Simulation summary

compound  symmetry  case  method  remark  result
MgZn7Se8  F-43m  Zn on Se's site, site 16e at 0.63 0.63 0.63, in the growth that favours it most  r²SCAN with HSE06 band edges  -  defect formation energy ΔH<sub>D</sub>,q (q = +2, E<sub>F</sub> = E<sub>V</sub>) -0.07 eV; defect formation energy ΔH<sub>D</sub>,q (q = +1, E<sub>F</sub> = E<sub>V</sub>) 1.26 eV; defect formation energy ΔH<sub>D</sub>,q (q = 0, E<sub>F</sub> = E<sub>V</sub>) 2.85 eV; defect formation energy ΔH<sub>D</sub>,q (q = -1, E<sub>F</sub> = E<sub>V</sub>) 5.05 eV; defect formation energy ΔH<sub>D</sub>,q (q = -2, E<sub>F</sub> = E<sub>V</sub>) 7.93 eV
Sr6CaHf(BO3)6  R-3  F on O's site, site 18f at 0.01 0.26 0.19, in the growth that favours it most  r²SCAN with HSE06 band edges  further charges may be stable  defect formation energy ΔH<sub>D</sub>,q (q = +1, E<sub>F</sub> = E<sub>V</sub>) -2.59 eV; defect formation energy ΔH<sub>D</sub>,q (q = 0, E<sub>F</sub> = E<sub>V</sub>) 2.65 eV; defect formation energy ΔH<sub>D</sub>,q (q = -1, E<sub>F</sub> = E<sub>V</sub>) 7.25 eV
cinnabar-type mercuric selenide  P3<sub>2</sub>21  F<sub>Se</sub>, Δμ at the growth limit of lowest defect ΔH<sub>f</sub>  r²SCAN+rVV10 with HSE06 band edges  -  defect formation energy ΔH<sub>D</sub>,q (q = +1, E<sub>F</sub> = E<sub>V</sub>) -0.11 eV; defect formation energy ΔH<sub>D</sub>,q (q = -1, E<sub>F</sub> = E<sub>V</sub>) 1.76 eV
Ba<sub>2</sub>HfTiO<sub>6</sub>  P4mm  N<sub>O</sub>, 1b (0.5 0.5 0.96), allowed μ<sub>i</sub> giving the lowest defect E<sub>form</sub>  r²SCAN with HSE06 band edges  further charges may be stable  defect formation energy ΔH<sub>D</sub>,q (q = +3, E<sub>F</sub> = E<sub>V</sub>) -2.14 eV; defect formation energy ΔH<sub>D</sub>,q (q = +2, E<sub>F</sub> = E<sub>V</sub>) -0.95 eV; defect formation energy ΔH<sub>D</sub>,q (q = +1, E<sub>F</sub> = E<sub>V</sub>) 0.57 eV; defect formation energy ΔH<sub>D</sub>,q (q = 0, E<sub>F</sub> = E<sub>V</sub>) 2.09 eV; defect formation energy ΔH<sub>D</sub>,q (q = -1, E<sub>F</sub> = E<sub>V</sub>) 3.69 eV
NaCl-type strontia  -  Li<sub>Sr</sub>, Δμ at the growth limit of lowest defect ΔH<sub>f</sub>  r²SCAN with HSE06 band edges  further charges may be stable  defect formation energy ΔH<sub>D</sub>,q (q = +1, E<sub>F</sub> = E<sub>V</sub>) 2.24 eV; defect formation energy ΔH<sub>D</sub>,q (q = 0, E<sub>F</sub> = E<sub>V</sub>) 1.93 eV; defect formation energy ΔH<sub>D</sub>,q (q = -1, E<sub>F</sub> = E<sub>V</sub>) 2.89 eV
Mg<sub>2</sub>Cd<sub>3</sub>TeS<sub>4</sub>  I-4m2  Cd<sub>Mg</sub>, Δμ at the growth limit of lowest defect ΔH<sub>f</sub>  r²SCAN+rVV10 with HSE06 band edges  -  defect formation energy ΔH<sub>D</sub>,q (q = 0, E<sub>F</sub> = E<sub>V</sub>) -0.09 eV
Ag<sub>6</sub>SiO<sub>4</sub>(SeO<sub>4</sub>)  I4<sub>1</sub>/amd  P<sub>Si</sub>, reservoirs: phases into which the host would decompose  r²SCAN with HSE06 band edges  further charges may be stable  defect formation energy ΔH<sub>D</sub>,q (q = +1, E<sub>F</sub> = E<sub>V</sub>) -0.20 eV
ZrP2O7  Pnnm  F on O's site, site 8h at 0.2 0.93 0.27, in the growth that favours it most  r²SCAN with HSE06 band edges  The perfect crystal gains by a distortion that a defect or a carrier set off in another calculation, so it is probably unstable at 0 K, and these numbers are for the undistorted form  defect formation energy ΔH<sub>D</sub>,q (q = +1, E<sub>F</sub> = E<sub>V</sub>) -2.67 eV; defect formation energy ΔH<sub>D</sub>,q (q = 0, E<sub>F</sub> = E<sub>V</sub>) 1.96 eV; defect formation energy ΔH<sub>D</sub>,q (q = -1, E<sub>F</sub> = E<sub>V</sub>) 5.33 eV
FeSi-type RuSi  P213  C on Si's site, in the growth that favours it most  r²SCAN with HSE06 band edges  -  defect formation energy ΔH<sub>D</sub>,q (q = 0, E<sub>F</sub> = E<sub>V</sub>) 2.53 eV
LiCl·H<sub>2</sub>O  Cmcm  Cl<sub>i</sub>, Δμ at the growth limit of lowest defect ΔH<sub>f</sub>  r²SCAN with HSE06 band edges  -  defect formation energy ΔH<sub>D</sub>,q (q = +1, E<sub>F</sub> = E<sub>V</sub>) 0.77 eV; defect formation energy ΔH<sub>D</sub>,q (q = 0, E<sub>F</sub> = E<sub>V</sub>) 2.92 eV; defect formation energy ΔH<sub>D</sub>,q (q = -1, E<sub>F</sub> = E<sub>V</sub>) 5.94 eV
HfO2  P42/nmc  interstitial Li, in the growth that favours it most  r²SCAN with HSE06 band edges  further charges may be stable  defect formation energy ΔH<sub>D</sub>,q (q = +1, E<sub>F</sub> = E<sub>V</sub>) -3.12 eV
pyrochlore thulium dititanate  -  Ti<sub>i</sub>, Δμ at the growth limit of lowest defect ΔH<sub>f</sub>  r²SCAN with HSE06 band edges  -  defect formation energy ΔH<sub>D</sub>,q (q = -3, E<sub>F</sub> = E<sub>V</sub>) 14.59 eV; defect formation energy ΔH<sub>D</sub>,q (q = -4, E<sub>F</sub> = E<sub>V</sub>) 18.23 eV
Ba3Te2O9  P63/mmc  C on O's site, site 6h at 0.86 0.71 0.25, in the growth that favours it most  r²SCAN with HSE06 band edges  -  defect formation energy ΔH<sub>D</sub>,q (q = +2, E<sub>F</sub> = E<sub>V</sub>) -0.13 eV; defect formation energy ΔH<sub>D</sub>,q (q = +1, E<sub>F</sub> = E<sub>V</sub>) 3.14 eV
Ca<sub>2</sub>Sb<sub>2</sub>S<sub>5</sub>  P2<sub>1</sub>/c  F<sub>S</sub>, 4e site at (0.5, 0.01, 0.65), most favorable growth conditions for the defect  r²SCAN+rVV10 with HSE06 band edges  -  defect formation energy ΔH<sub>D</sub>,q (q = +1, E<sub>F</sub> = E<sub>V</sub>) 0.40 eV; defect formation energy ΔH<sub>D</sub>,q (q = -1, E<sub>F</sub> = E<sub>V</sub>) 2.62 eV
α-cristobalite germanium oxide  P4<sub>1</sub>2<sub>1</sub>2  F<sub>O</sub>, Δμ at the growth limit of lowest defect ΔH<sub>f</sub>  r²SCAN with HSE06 band edges  -  defect formation energy ΔH<sub>D</sub>,q (q = +1, E<sub>F</sub> = E<sub>V</sub>) -2.40 eV; defect formation energy ΔH<sub>D</sub>,q (q = 0, E<sub>F</sub> = E<sub>V</sub>) 1.86 eV; defect formation energy ΔH<sub>D</sub>,q (q = -1, E<sub>F</sub> = E<sub>V</sub>) 5.31 eV
Bi25GaO39  P1  interstitial H, in the growth that favours it most  r²SCAN with HSE06 band edges  -  defect formation energy ΔH<sub>D</sub>,q (q = +1, E<sub>F</sub> = E<sub>V</sub>) -1.38 eV; defect formation energy ΔH<sub>D</sub>,q (q = -1, E<sub>F</sub> = E<sub>V</sub>) 3.99 eV
AgHg<sub>2</sub>AlS<sub>4</sub>  I-42m  Nd<sub>Hg</sub>, Δμ at the growth limit of lowest defect ΔH<sub>f</sub>  r²SCAN with HSE06 band edges  -  defect formation energy ΔH<sub>D</sub>,q (q = +1, E<sub>F</sub> = E<sub>V</sub>) -0.17 eV; defect formation energy ΔH<sub>D</sub>,q (q = 0, E<sub>F</sub> = E<sub>V</sub>) 1.38 eV
PbAs<sub>2</sub>O<sub>6</sub>  P-31m  Pb<sub>i</sub>, Δμ at the growth limit of lowest defect ΔH<sub>f</sub>  r²SCAN with HSE06 band edges  further charges may be stable  defect formation energy ΔH<sub>D</sub>,q (q = +3, E<sub>F</sub> = E<sub>V</sub>) 0.68 eV; defect formation energy ΔH<sub>D</sub>,q (q = +2, E<sub>F</sub> = E<sub>V</sub>) 0.12 eV; defect formation energy ΔH<sub>D</sub>,q (q = +1, E<sub>F</sub> = E<sub>V</sub>) 3.07 eV; defect formation energy ΔH<sub>D</sub>,q (q = 0, E<sub>F</sub> = E<sub>V</sub>) 6.34 eV
Ba2InSbO6  Fm-3m  Si on Sb's site, in the growth that favours it most  r²SCAN with HSE06 band edges  further charges may be stable  defect formation energy ΔH<sub>D</sub>,q (q = 0, E<sub>F</sub> = E<sub>V</sub>) 3.42 eV; defect formation energy ΔH<sub>D</sub>,q (q = -1, E<sub>F</sub> = E<sub>V</sub>) 4.77 eV
B20 RuGe  -  Al<sub>Ge</sub>, Δμ at the growth limit of lowest defect ΔH<sub>f</sub>  r²SCAN with HSE06 band edges  -  defect formation energy ΔH<sub>D</sub>,q (q = 0, E<sub>F</sub> = E<sub>V</sub>) 0.47 eV; defect formation energy ΔH<sub>D</sub>,q (q = -1, E<sub>F</sub> = E<sub>V</sub>) 0.47 eV
dithorium oxide phosphate (Th<sub>2</sub>O(PO<sub>4</sub>)<sub>2</sub>)  Cmce  F<sub>O</sub>, 4a position (0, 0, 0), optimal growth conditions for forming this defect  r²SCAN with HSE06 band edges  further charges may be stable  defect formation energy ΔH<sub>D</sub>,q (q = +1, E<sub>F</sub> = E<sub>V</sub>) -3.66 eV; defect formation energy ΔH<sub>D</sub>,q (q = 0, E<sub>F</sub> = E<sub>V</sub>) 2.02 eV
tungsten oxide tetrafluoride (WOF<sub>4</sub>)  I4  N<sub>O</sub>, Δμ at the growth limit of lowest defect ΔH<sub>f</sub>  r²SCAN+rVV10 with HSE06 band edges  further charges may be stable  defect formation energy ΔH<sub>D</sub>,q (q = +3, E<sub>F</sub> = E<sub>V</sub>) -3.02 eV; defect formation energy ΔH<sub>D</sub>,q (q = +2, E<sub>F</sub> = E<sub>V</sub>) -1.20 eV; defect formation energy ΔH<sub>D</sub>,q (q = +1, E<sub>F</sub> = E<sub>V</sub>) 0.48 eV; defect formation energy ΔH<sub>D</sub>,q (q = 0, E<sub>F</sub> = E<sub>V</sub>) 2.42 eV; defect formation energy ΔH<sub>D</sub>,q (q = -1, E<sub>F</sub> = E<sub>V</sub>) 6.15 eV
K<sub>3</sub>B<sub>6</sub>O<sub>10</sub>Br  R3m  Br<sub>O</sub>, 9b (0.22 0.78 0.49), allowed μ<sub>i</sub> giving the lowest defect E<sub>form</sub>  r²SCAN with HSE06 band edges  -  defect formation energy ΔH<sub>D</sub>,q (q = +1, E<sub>F</sub> = E<sub>V</sub>) -0.01 eV; defect formation energy ΔH<sub>D</sub>,q (q = 0, E<sub>F</sub> = E<sub>V</sub>) 4.83 eV; defect formation energy ΔH<sub>D</sub>,q (q = -1, E<sub>F</sub> = E<sub>V</sub>) 8.29 eV
MgAs2  I4122  Si on As's site, in the growth that favours it most  r²SCAN with HSE06 band edges  -  defect formation energy ΔH<sub>D</sub>,q (q = +3, E<sub>F</sub> = E<sub>V</sub>) 1.76 eV; defect formation energy ΔH<sub>D</sub>,q (q = +2, E<sub>F</sub> = E<sub>V</sub>) 1.67 eV; defect formation energy ΔH<sub>D</sub>,q (q = +1, E<sub>F</sub> = E<sub>V</sub>) 1.52 eV; defect formation energy ΔH<sub>D</sub>,q (q = 0, E<sub>F</sub> = E<sub>V</sub>) 1.94 eV; defect formation energy ΔH<sub>D</sub>,q (q = -1, E<sub>F</sub> = E<sub>V</sub>) 2.59 eV
Li<sub>3</sub>TlTiS<sub>4</sub>  P-43m  Al<sub>Ti</sub>, Δμ at the growth limit of lowest defect ΔH<sub>f</sub>  r²SCAN+rVV10 with HSE06 band edges  further charges may be stable  defect formation energy ΔH<sub>D</sub>,q (q = +1, E<sub>F</sub> = E<sub>V</sub>) 0.16 eV; defect formation energy ΔH<sub>D</sub>,q (q = 0, E<sub>F</sub> = E<sub>V</sub>) 0.84 eV; defect formation energy ΔH<sub>D</sub>,q (q = -1, E<sub>F</sub> = E<sub>V</sub>) 2.08 eV
BiInS<sub>3</sub>  Pnma  V<sub>In</sub>, Δμ at the growth limit of lowest defect ΔH<sub>f</sub>  r²SCAN+rVV10 with HSE06 band edges  further charges may be stable  defect formation energy ΔH<sub>D</sub>,q (q = +3, E<sub>F</sub> = E<sub>V</sub>) -0.70 eV; defect formation energy ΔH<sub>D</sub>,q (q = +2, E<sub>F</sub> = E<sub>V</sub>) 0.14 eV; defect formation energy ΔH<sub>D</sub>,q (q = +1, E<sub>F</sub> = E<sub>V</sub>) 0.64 eV; defect formation energy ΔH<sub>D</sub>,q (q = -1, E<sub>F</sub> = E<sub>V</sub>) 3.32 eV; defect formation energy ΔH<sub>D</sub>,q (q = -2, E<sub>F</sub> = E<sub>V</sub>) 4.92 eV; defect formation energy ΔH<sub>D</sub>,q (q = -3, E<sub>F</sub> = E<sub>V</sub>) 5.82 eV
Mg<sub>2</sub>GeSiN<sub>4</sub>  Pmn2<sub>1</sub>  Li<sub>Mg</sub>, Δμ at the growth limit of lowest defect ΔH<sub>f</sub>  r²SCAN with HSE06 band edges  further charges may be stable  defect formation energy ΔH<sub>D</sub>,q (q = +1, E<sub>F</sub> = E<sub>V</sub>) 2.37 eV; defect formation energy ΔH<sub>D</sub>,q (q = 0, E<sub>F</sub> = E<sub>V</sub>) 2.08 eV; defect formation energy ΔH<sub>D</sub>,q (q = -1, E<sub>F</sub> = E<sub>V</sub>) 3.21 eV
InAl<sub>3</sub>Sb<sub>4</sub>  P-43m  Sn<sub>In</sub>, Δμ at the growth limit of lowest defect ΔH<sub>f</sub>  r²SCAN+rVV10 with HSE06 band edges  further charges may be stable  defect formation energy ΔH<sub>D</sub>,q (q = +1, E<sub>F</sub> = E<sub>V</sub>) -0.42 eV; defect formation energy ΔH<sub>D</sub>,q (q = 0, E<sub>F</sub> = E<sub>V</sub>) 1.04 eV; defect formation energy ΔH<sub>D</sub>,q (q = -1, E<sub>F</sub> = E<sub>V</sub>) 2.49 eV
ScSbTe<sub>3</sub>  Pnma  Sb<sub>i</sub>, Δμ at the growth limit of lowest defect ΔH<sub>f</sub>  r²SCAN+rVV10 with HSE06 band edges  -  defect formation energy ΔH<sub>D</sub>,q (q = +3, E<sub>F</sub> = E<sub>V</sub>) 0.39 eV
beta-HfMo2O8  C2/c  Pm on Hf's site, in the growth that favours it most  r²SCAN with HSE06 band edges  -  defect formation energy ΔH<sub>D</sub>,q (q = +1, E<sub>F</sub> = E<sub>V</sub>) 2.52 eV; defect formation energy ΔH<sub>D</sub>,q (q = 0, E<sub>F</sub> = E<sub>V</sub>) 2.86 eV; defect formation energy ΔH<sub>D</sub>,q (q = -1, E<sub>F</sub> = E<sub>V</sub>) 3.87 eV
lead zirconate titanate 50/50 (Pb<sub>2</sub>ZrTiO<sub>6</sub>)  R3m  Cu<sub>Ti</sub>, Δμ at the growth limit of lowest defect ΔH<sub>f</sub>  r²SCAN with HSE06 band edges  -  defect formation energy ΔH<sub>D</sub>,q (q = -1, E<sub>F</sub> = E<sub>V</sub>) 2.91 eV; defect formation energy ΔH<sub>D</sub>,q (q = -2, E<sub>F</sub> = E<sub>V</sub>) 4.39 eV; defect formation energy ΔH<sub>D</sub>,q (q = -3, E<sub>F</sub> = E<sub>V</sub>) 6.94 eV
Tl<sub>3</sub>SbS<sub>3</sub>  R3m  Cl<sub>S</sub>, Δμ at the growth limit of lowest defect ΔH<sub>f</sub>  r²SCAN+rVV10 with HSE06 band edges  -  defect formation energy ΔH<sub>D</sub>,q (q = +1, E<sub>F</sub> = E<sub>V</sub>) -0.35 eV; defect formation energy ΔH<sub>D</sub>,q (q = 0, E<sub>F</sub> = E<sub>V</sub>) 1.20 eV; defect formation energy ΔH<sub>D</sub>,q (q = -1, E<sub>F</sub> = E<sub>V</sub>) 2.80 eV